Calculated properties

Calculations on Li2GeF6 (P42/mnm) with r2SCAN yield a crystallographic density D_x of 3.66 g/cm^3, a signed distance to the hull of all other phases (positive above) of -72 meV/atom and a cohesive energy of 4.34 eV/atom.
Calculations on BaLaAl (Cmcm) with PBE yield a crystallographic density D_x of 4.15 g/cm^3, a signed distance to the hull of all other phases (positive above) of 89 meV/atom, a cohesive energy of 3.37 eV/atom and a density of states at the Fermi energy of 1.45 per eV per atom.
With r2SCAN, we obtain for KHo(CO3)2 (C2/c) a crystallographic density D_x of 4.20 g/cm^3 and a signed distance to the hull of all other phases (positive above) of -48 meV/atom.
With r2SCAN+rVV10, we obtain for YAlO3 (Imma) a crystallographic density D_x of 5.42 g/cm^3 and a cohesive energy of 7.00 eV/atom. Experiment gives YAlO3 (Pnma) a density of 5.37 g/cm³ (298 K, Ce-activated).